[rev-vdW-DF2//r²SCAN+rVV10] fluorinated α-Al₂O₃(0001), θ(F) = 15.3 nm⁻², reaction Al* + 3 F* + TMEDA(g) → Al vacancy + AlF3(TMEDA)(g) (TMEDA = tetramethylethylenediamine) at a top Al atom (originally bonded to 3 O and 3 F), 1.37 nm^2 surface supercell (remark: not checked against measurements): overall reaction energy per removed atom = 2.01 eV
[r²SCAN+rVV10] ScF₃(100) (5-fold-coordinated site), reaction Sc* + 3 F* + TMEDA(g) → Sc vacancy + ScF3(TMEDA)(g) (TMEDA = tetramethylethylenediamine) at a top Sc atom (originally bonded to 5 F), 1.62 nm^2 surface supercell (remark: not checked against measurements; the vacancy's form may be peculiar to r2SCAN+rVV10): overall reaction energy per removed atom = 3.01 eV
[ωB97M-V//r²SCAN+rVV10] MgF2(110), reaction Mg* + 2 F* + CO(g) → Mg vacancy + MgF2(CO)(g) at a top Mg atom (originally bonded to 5 F), 1.58 nm² cell (remark: not checked against measurements): overall reaction energy per removed atom = 5.54 eV
[r²SCAN+rVV10] bulk LaF3 (P-3c1), etch reaction LaF3(s) + 2 CO(g) → LaF3(CO)2(g): overall reaction energy per removed atom = 3.92 eV
[ωB97M-V//r²SCAN+rVV10] ZrF₄(100) in the β phase, reaction Zr* + 4 F* + 2 pyridine(g) → Zr vacancy + ZrF4(py)2(g) (py = pyridine) at a top Zr atom (originally bonded to 6 F), 1.54 nm^2 surface supercell (remark: not checked against measurements): overall reaction energy per removed atom = 1.33 eV
[RPBE//r²SCAN+rVV10] (10-14) NiCl₂, reaction Ni* + 2 Cl* + 2 SMe2(g) → Ni vacancy + NiCl2(SMe2)2(g) at a top Ni atom (originally bonded to 5 Cl), 1.44 nm^2 surface supercell (remark: not checked against measurements; another spin state is close in energy): overall reaction energy per removed atom = 0.12 eV
[RPBE//r²SCAN+rVV10] bulk crystalline CuCl₂ (C2/m), etch reaction CuCl2(s) + CH4(g) → CuCl(CH3)(g) + HCl(g) (remark: only r2SCAN+rVV10 has a lab check's verdict): overall reaction energy per removed atom = 1.95 eV
[r²SCAN+rVV10] AlF₃/α-AlF₃(01-12) with one AlF₃ unit added, reaction Al* + 3 F* + SiCl4(g) → AlF2Cl(g) + SiFCl3(g) at the added Al atom (originally bonded to 5 F), 1.92 nm^2 surface supercell (remark: this method missed its lab check on which materials etch): overall reaction energy per removed atom = 3.18 eV
[RPBE//r²SCAN+rVV10] (100) HfF₄ with one additional HfF₄ unit, reaction Hf* + 4 F* + H(Me2amd)(g) → HfF3(Me2amd)(g) + HF(g) (Me2amd = N,N'-dimethylacetamidinate) at the added Hf atom (originally bonded to 6 F), 1.52 nm^2 surface supercell (remark: r2SCAN+rVV10 missed its lab check on which materials etch): overall reaction energy per removed atom = 0.33 eV
[ωB97M-V//r²SCAN+rVV10] chlorinated m-HfO₂(-111) with 9.2 Cl/nm², reaction Hf* + 4 Cl* + N2H4(g) → Hf vacancy + HfCl4(N2H4)(g) at a top Hf atom (originally bonded to 4 O and 3 Cl), 1.31 nm^2 surface supercell (remark: not checked against measurements; includes the strain of a crowded layer; may include a rearrangement of the surface): overall reaction energy per removed atom = 0.65 eV
[ωB97M-V//r²SCAN+rVV10] β-ZrF₄(100) + 1 ZrF₄ unit, reaction Zr* + 4 F* + Zn(C2H5)2(g) → ZrF3(C2H5)(g) + ZnF(C2H5)(g) at the added Zr atom (originally bonded to 6 F), 1.54 nm^2 surface supercell (remark: r2SCAN+rVV10 missed its lab check on which materials etch): overall reaction energy per removed atom = 3.19 eV
[RPBE//r²SCAN+rVV10] bulk crystalline GaF₃ (R-3c), etch reaction GaF3(s) + 3 Hhfac(g) → Ga(hfac)3(g) + 3 HF(g) (remark: only r2SCAN+rVV10 has a lab check's verdict): overall reaction energy per removed atom = 0.77 eV